DFT results

a Si vacancy with added 4 H near the interface of SiO2 on Si(001) (model 2), 2.7 Å into the Si from interface 1 by DFT (r2SCAN) (remark: one site in one model; includes a wider rearrangement of the stack; not checked against measurements) -> binding energy of 4 H relative to free atoms (positive = bound), in charge state 0 before and after 11.11 eV, Eb(4 H), free-atom reference, positive if bound, EF at EV(Si) 11.11 eV, energy released on binding 4 free H atoms, EF at mid-gap of Si 11.10 eV, binding energy vs. 4 free H atoms (bound if > 0), Fermi energy at the conduction-band minimum of Si 10.72 eV
Si vacancy with added 4 H near the interface of HfO2/SiO2 on Si0.75Ge0.25(001) strained to Si, 3.1 Å into the Si0.75Ge0.25 from interface 1, its upper (001) face against SiO2 by hybrid DFT (HSE06) (remark: one site in one model; not checked against measurements) -> binding energy of 4 H relative to free atoms (positive = bound), in charge state 0 before and after 12.43 eV, binding energy relative to 4 atomic H (positive if bound), EF = 0 at the Si0.75Ge0.25 VBM 12.43 eV
Si vacancy with added 4 H near the interface of SiO2 on the polar faces of 4H-SiC, interface 1 (SiO2 on the silicon face, (0001), of 4H-SiC), 0.7 Å into the 4H-SiC by DFT (r2SCAN) (remark: one site in one model; the defect moves or rebonds away from this site; includes a wider rearrangement of the stack; a broken-symmetry spin state; its depth differs with its charge; not checked against measurements) -> binding energy of 4 H relative to free atoms (positive = bound), in charge state +2 before and after 10.10 eV
a Si vacancy with added 4 H near the interface of pseudomorphic Si0.5Ge0.5 on Si(001), 3.4 Å into the Si from interface 1 by DFT (r2SCAN) (remark: one site in one model; not checked against measurements) -> binding energy of 4 H relative to free atoms (positive = bound), in charge state 0 before and after 12.19 eV, binding energy relative to 4 atomic H (positive if bound), EF = 0 at the Si0.5Ge0.5 VBM 12.19 eV, binding energy relative to 4 free H atoms (positive if bound), Fermi level at mid-gap of Si0.5Ge0.5 11.95 eV, binding energy vs. 4 free H atoms (bound if > 0), Fermi energy at the conduction-band minimum of Si0.5Ge0.5 11.53 eV